Simulation summary

Task: estimate the r²SCAN result for a Ga atom (with a share of the trapped electrons; neighbours O at 1.84, 1.88 and 1.97 Å; nearest metal Zn at 2.52 Å; 1.47 Å from the defect) at an O vacancy (charge 0; the missing O was bonded to 1 Ga and 2 Zn; nearest metals Ga at 1.5 Å, Zn at 1.7 Å, Zn at 1.9 Å, Ga at 2.7 Å and Ga at 2.7 Å) in a-InGaZnO4 model prepared by cooling at 270 K/ps (remark: a learned potential made the glass; includes a lasting rearrangement of the glass).
Answer: increase in s-electron count within the atomic sphere relative to the same atom without the defect 0.08